SiH(CH3)3 on the (110) surface of molybdenum
functional: detailed balance with unit sticking on rev-vdW-DF2
remark: this method missed its lab check on binding energies; some starts fell apart, so it may be short-lived
log10 of the desorption rate constant in s⁻¹ at 200 °C: 11.4
log10 of the desorption rate constant in s⁻¹ at 300 °C: 12.1
log10 of the desorption rate constant in s⁻¹ at 400 °C: 12.6

RuF3 adsorbed on Ru(0001)
functional: detailed balance with unit sticking on RPBE//rev-vdW-DF2
remark: the same calculation in rev-vdW-DF2 missed its lab check on binding energies; some starts fell apart, so it may be short-lived
log10 of the desorption rate constant in s⁻¹ at 200 °C: -14.1
log10 of the desorption rate constant in s⁻¹ at 300 °C: -8.4
log10 of the desorption rate constant in s⁻¹ at 400 °C: -4.3